We ran r²SCAN+rVV10 on I-42d CuGaSe2(110) on I4/mmm Na2HgO2(110) and found that its separation work is 0.586 J m⁻², its smallest cross-interface atomic separation is 1.86 Å and its interfacial dipole is 2.22 eV.
When the WTe2/HfSSe vdW heterojunction is calculated with HSE06 with r²SCAN's spin-orbit shift (remark: unreliable, as it has next to no gap), the calculated band gap Eg of the bottom layer is 1.41 eV and the calculated band gap Eg of the top layer is 1.14 eV.
When cubic RuS2(100) covered by cubic KMgF3(100) is calculated with r²SCAN+rVV10, the separation work is 0.619 J m⁻², the smallest cross-interface atomic separation is 2.65 Å and the interfacial dipole is 0.496 eV.
We ran r²SCAN+rVV10 on Fddd RuAl2(001) on P21/c BaO2H2(10-1) and found that its separation work is 1.24 J m⁻², its smallest cross-interface atomic separation is 1.64 Å and its interfacial dipole is 3.12 eV.